First-principles data

compound  symmetry  system  experiment  functional  remark  surface energy [J/m²]
SnCuO₂  P4/nmm, #129  (100) facet, d_slab = 7.6 Å  -  SevenNet-l3i5 (machine-learned potential)  -  0.45
TaPbSe2  P-6m2  (11-20) surface, 6.8 Å film  -  PW91  doubtful: it includes the strain energy of another functional's geometry  0.79
IrTiO₄  Cmmm, #65  (100) facet, d_slab = 6.4 Å  -  r2SCAN+D3(BJ)-ATM  -  1.47
wurtzite GaN  P63mc  (10-10) surface, 8.3 Å film  -  PBEsol  -  1.75
ordered PbS₀.₅Se₀.₅  P4mm, #99  (110) facet, d_slab = 9.2 Å  -  r²SCAN  -  0.28
W2Ag  Fmmm  (001) surface, 20.8 Å film  -  r²SCAN  -  4.06
CuAgMg₂As₂  P-4m2, #115  (001) facet, d_slab = 6.6 Å  -  SevenNet-0 (machine-learned potential)  -  0.37
AlCuAg  Imm2, #44  (100) facet, d_slab = 9.1 Å  -  PET-MAD-S 1.6 (machine-learned potential)  doubtful  1.49
ordered Cs₀.₅Rb₀.₅I  R-3m, #166  (11-20) facet, d_slab = 10.8 Å  -  MACE-MPA-0 (machine-learned potential)  -  0.18
SnGeSSe  R3m, #160  (11-20) facet, d_slab = 4.0 Å  -  PET-OMAD-S (machine-learned potential)  -  0.23
Sn₂In₂Au  Fmm2, #42  (010) facet, d_slab = 7.3 Å  -  PBE  doubtful: it includes the strain energy of another functional's geometry  0.28
Sn₂Ni₃Ag₂  C2/m, #12  (001) facet, d_slab = 5.0 Å  -  MACE-MPA-0 (machine-learned potential)  -  1.00
YScN₂  P4/mmm, #123  (110) facet, d_slab = 7.1 Å  -  SevenNet-l3i5 (machine-learned potential)  -  0.88
SrZrO3  Pnma  (001) surface, 11.5 Å film  -  MACE-MPA-0 (machine-learned potential)  -  1.04
Ag  Fm-3m, #225  (111) facet, d_slab = 21.5 Å  Ag (Fm-3m): mean surface energy = 1.1 J/m² (at the melting point)  SCC-DFTB (tight binding)  -  1.05
CaMnFeP2  I-4m2  (100) surface, 3.8 Å film  -  PBEsol  doubtful  2.02